Simulation summary

PBEsol+SOC run on BaIrAsO6 (space group P312, No. 149) finished: total magnetic moment per atom = 0.00 μB/atom